{"compound": "clean RuAl(110)", "system": "surface Al atom (bonded to 6 Ru and 3 Al, and to O of the adsorbate; level with the adsorbate-free surface's top heavy atom; one of 2 alike) beside reacted SiMe3(OMe) (split into C3H9OSi (on Al and Ru) and CH3 (on Al and Ru)), 1.00 nm⁻² coverage", "method": "r2SCAN ΔSCF on r2SCAN+rVV10 geometries", "remark": "its lab check passed, but had no case like this; its calibration, in a metal, may not carry over; other products may be lower", "core-level Al 2p3/2 binding energy (from the Fermi level, calibrated to one measured line) [eV]": 72.24}
{"compound": "clean AlN(10-10)", "system": "surface Al atom (bonded to 3 N, and to O of the adsorbate; level with the adsorbate-free surface's top heavy atom; Al-N 1.80 to 1.90 Å, Al-adsorbate O 1.86 Å) beside reacted acetic acid (split into C2H3O2 (on Al) and H (on N)), 1.08 nm⁻² coverage", "method": "PBEsol ΔSCF on r2SCAN+rVV10 geometries", "remark": "its lab check passed, but had no case like this; its calibration, in a metal, may not carry over; other products may be lower", "core-level Al 2p3/2 binding energy (from the vacuum level of the adsorbate-free surface, calibrated to one measured line) [eV]": 77.89}
{"compound": "bare α-Al2O3(0001)", "system": "surface Al atom (bonded to 3 O, and to C of the adsorbate; 0.7 Å above the adsorbate-free surface's top heavy atom) beside reacted SiMe3(OMe) (split into C3H9OSi (on Al and O) and CH3 (on Al)), coverage 0.73 per nm²", "method": "PBEsol ΔSCF on r2SCAN+rVV10 geometries", "remark": "its lab check passed, but had no case like this; its calibration, in a metal, may not carry over; other products may be lower", "core-level Al 2p3/2 binding energy (from the vacuum level of the adsorbate-free surface, calibrated to one measured line) [eV]": 77.91}
{"compound": "amorphous SiO2 surface with OH at an areal density of 4.1 nm⁻²", "system": "Al atom (in AlCl; bonded to Cl, and to 3 O of the surface) of the adsorbed product of the step O-H* + O-AlMeCl* → (O)2AlCl* + CH4 (earlier: AlMe2Cl monomer binds at O-H and loses Me as CH4), 0.69 nm⁻² coverage", "method": "r2SCAN ΔSCF on r2SCAN+rVV10 geometries", "remark": "its lab check passed, but had no case like this; one small patch, and a learned potential made the glass; the surface is metastable, as it has a lower form; its calibration, in a metal, may not carry over; the product may have lower forms", "core-level Al 2p3/2 binding energy (from the vacuum level of the adsorbate-free surface, calibrated to one measured line) [eV]": 80.95}